Simulation summary

hexagonal CdZnSi [P-6m2, #187], at 4 GPa by DFT (PBE) → average DOS within approximately ±0.2 eV of the Fermi level 0.363 states/eV per atom
trigonal IrPd [P-3m1, #164] by DFT-LDA → average DOS within approximately ±0.2 eV of the Fermi level 1.141 states/eV per atom
monoclinic TiMoS3 [P21/m, #11], ε_biax = -2.25% in the (001) plane by DFT (r2SCAN) → average DOS within approximately ±0.2 eV of the Fermi level 0.335 states/eV per atom, energy relative to the unstrained structure 11.27 meV atom⁻¹, mean in-plane stress σ_∥ (positive = tensile) -4.684 GPa
HgSe [Fm-3m], on the lattice of PbSe by DFT (r2SCAN) → average DOS within approximately ±0.2 eV of the Fermi level 0.669 states/eV per atom, average Fermi velocity 4.614 10⁵ m/s, elastic modulus C11 4.30 GPa, elastic modulus C12 23.88 GPa, elastic modulus C44 16.85 GPa
AlW2 [Fmmm] by DFT (r2SCAN) → average DOS within approximately ±0.2 eV of the Fermi level 0.489 states/eV per atom, average Fermi velocity 5.995 10⁵ m/s
Pt2Mo-type VNi2, at 3 GPa by DFT (PBE) → average DOS within approximately ±0.2 eV of the Fermi level 0.886 states/eV per atom, average Fermi velocity 3.389 10⁵ m/s, isotropically averaged Drude plasma energy 5.279 eV, bulk resistivity × MFP, directional mean 6.691 10⁻¹⁶ Ω m²
CsAgF3 perovskite [I4/mcm, #140], ε_biax = +1.5% in the (001) plane by DFT (PBE) → average DOS within approximately ±0.2 eV of the Fermi level 0.214 states/eV per atom, energy relative to the unstrained structure 0.263 meV atom⁻¹, mean in-plane stress σ_∥ (positive = tensile) 0.392 GPa
D022 TaGa3, at 6 GPa by PW91 → average DOS within approximately ±0.2 eV of the Fermi level 0.189 states/eV per atom
tetragonal Ba2PbSnO6 [P4/mmm, #123], ε_biax = -0.5% in the (001) plane by DFT-LDA (remark: doubtful) → average DOS within approximately ±0.2 eV of the Fermi level 0.068 states/eV per atom
orthorhombic Sn2GePb [Pmm2, #25] by DFT (r2SCAN) → average DOS within approximately ±0.2 eV of the Fermi level 0.101 states/eV per atom
trigonal LiAuSn2 [P-3m1, #164] by DFT (PBEsol) → average DOS within approximately ±0.2 eV of the Fermi level 0.354 states/eV per atom, average Fermi velocity 9.834 10⁵ m/s
hexagonal close-packed ruthenium, ε_biax = -3.6% in the (11-20) plane by WC → average DOS within approximately ±0.2 eV of the Fermi level 0.760 states/eV per atom, average Fermi velocity 6.755 10⁵ m/s, energy relative to the unstrained structure 85.82 meV atom⁻¹, mean in-plane stress σ_∥ (positive = tensile) -29.08 GPa
rhombohedral Hg2AsCl [R3m, #160] by RPBE → average DOS within approximately ±0.2 eV of the Fermi level 0.120 states/eV per atom
tetragonal Fe4PtNi3 [I4/mmm, #139] by PW91 → average DOS within approximately ±0.2 eV of the Fermi level 0.632 states/eV per atom, electron spin polarization in an energy window around E_F -32.20 %, maximum local spin moment 2.663 Bohr magnetons
1T-platinum diselenide [P-3m1, #164], -3% biaxial strain in (0001), no Poisson relaxation by PBE+D3(BJ) → average DOS within approximately ±0.2 eV of the Fermi level 0.259 states/eV per atom, average Fermi velocity 5.011 10⁵ m/s, energy relative to the unstrained structure 30.77 meV atom⁻¹, mean in-plane stress σ_∥ (positive = tensile) -8.533 GPa
VMoN2 [P-6m2] by DFT (PBE) → average DOS within approximately ±0.2 eV of the Fermi level 0.525 states/eV per atom
tetragonal RuNiAl2 [P4/mmm, #123] by RPBE → average DOS within approximately ±0.2 eV of the Fermi level 0.363 states/eV per atom, average Fermi velocity 5.143 10⁵ m/s
monoclinic TiMoGeSi3 [C2, #5], ε_biax = -0.75% in the (001) plane by DFT (PBEsol) → average DOS within approximately ±0.2 eV of the Fermi level 0.416 states/eV per atom, energy relative to the unstrained structure 1.664 meV atom⁻¹, mean in-plane stress σ_∥ (positive = tensile) -2.487 GPa
monoclinic Ru2FeNi [C2/m, #12], ε_biax = -1.2% in the (001) plane by DFT (PBE) → average DOS within approximately ±0.2 eV of the Fermi level 1.123 states/eV per atom, average Fermi velocity 3.567 10⁵ m/s, electron spin polarization in an energy window around E_F -0.35 %, maximum local spin moment 2.035 Bohr magnetons
monoclinic MnTa2W2Cr [C2/m, #12] by DFT (PBE) → average DOS within approximately ±0.2 eV of the Fermi level 1.160 states/eV per atom, electron spin polarization in an energy window around E_F 27.56 %, maximum local spin moment 0.933 Bohr magnetons
orthorhombic PbZnSeTe [Pmm2, #25], in the CdZnSeTe lattice by PBE+D3(BJ) → average DOS within approximately ±0.2 eV of the Fermi level 0.236 states/eV per atom, average Fermi velocity 6.172 10⁵ m/s
Pb2Ti2P3Cl3 [P-6m2] by vdW-DF-C09 → average DOS within approximately ±0.2 eV of the Fermi level 0.392 states/eV per atom
orthorhombic V2O5 (vanadium pentoxide) [Cmmm, #65] by DFT (PBEsol) → average DOS within approximately ±0.2 eV of the Fermi level 0.167 states/eV per atom
orthorhombic Ni6In2BiSb [Pmm2, #25], +1% biaxial strain in (100), no Poisson relaxation by DFT (r2SCAN) → average DOS within approximately ±0.2 eV of the Fermi level 0.568 states/eV per atom, energy relative to the unstrained structure 2.601 meV atom⁻¹, mean in-plane stress σ_∥ (positive = tensile) 2.598 GPa